According to r2SCAN+rVV10 on rescaled r2SCAN geometries, the bound vacancy–oxygen pair in columbium [Im-3m, no. 229] (O neighboring 5 Nb, incl. vacancy formation, μ_O from O2(g)) (remark: not checked against measurements) has a dissolution energy neglecting zero-point vibrations of -2.26 eV and a solution energy including r2SCAN zero-point energy of -2.23 eV. According to r2SCAN with spin–orbit coupling, TlLa3C [Pm-3m, no. 221] (cell and coordinates from the r²SCAN meta-GGA) has a vF (Fermi-surface average) of 3.21 ×10⁵ m/s. According to HSE06, an interstitial Ta atom (Ta(i)) in hafnium zirconate [Cmmm, no. 65] (Δμi = 0 for all elements, relative to the elemental phases) (remark: a lower state may be missing; a hybrid suits this metal reservoir poorly; not checked against measurements) has a formation energy in the -3 charge state with the Fermi level at the valence band maximum of 19.84 eV. According to rev-vdW-DF2, the reaction (CH3)2NNH2* → CH3N(CH2)NH2* + H* on Ir(111) (remark: this method missed its lab check) has a barrier height from the adsorbed reactant to the transition state of 0.74 eV and a transition-state energy referenced to the vapor-phase reactant of -1.11 eV. At the HSE06 ΔSCF on r2SCAN geometries level, an O atom (neighbours Zn at 1.98 Å (which has 5 O), Zn at 1.99 Å (4 O), Zn at 2.04 Å (4 O), In at 2.05 Å (5 O)) in reduced-density amorphous InGaZnO4 (ρ = 5.53 g cm⁻³) (non-defective cell, melt-quench realization 8) (remark: not checked against measurements; a learned potential made the glass) shows an EB(O 1s) − ⟨EB(O 1s, defect-free film)⟩ of -0.02 eV. According to r2SCAN-D4//ωB97X-D3(BJ), gaseous FeF2(CO)2⁻ (quartet, anion of: dicarbonyldifluoroiron) (remark: a ground state's spin is unsure) has an electronic energy of the doublet relative to the quartet of -0.08 eV. At the transition-state theory on rev-vdW-DF2//r2SCAN+rVV10 level, the reaction [C4H12NSi]* + Mo(cht)(CO)3 → [C4H12NSi]Mo(cht)(CO)2* + CO (Mo(cht)(CO)3 = tricarbonyl(cycloheptatriene)molybdenum) at a full inhibitor layer of bis(dimethylamino)dimethylsilane (bound by SiMe2(NMe2)2 + H* → SiC4H12N* + C2H7N; 2.1 per nm²), less one molecule per cell, on amorphous SiO2 surface bearing 4.1 OH groups per nm² (surface cell area 1.45 nm², p = 10 Pa) (remark: not checked against measurements; a lower path may exist; from a constrained structure, not a true saddle; one patch of a glass that a learned potential made; the constraint may raise the top; the reference layer relaxed to a lower form; the slab has a lower form; with estimated vibrations) shows a log10 of the forward rate constant from the adsorbed state (s⁻¹) at 250 °C of -6.5. According to HSE06 on r2SCAN+rVV10 geometries, zinc blende GaN with Zn on 16.7% of the cation sites and Nb on 8.33% of the cation sites (stress-free, one quasi-random Ga36Zn8Nb4N48 cell) (remark: not checked against measurements) has an energy referenced to the wurtzite polymorph of 67.9 meV per formula unit.